First-principles data

WFe3 [Fm-3m]
functional: DFT (r2SCAN)
elastic modulus c11: 325 GPa
elastic modulus c12: 163 GPa
elastic modulus c44: 117 GPa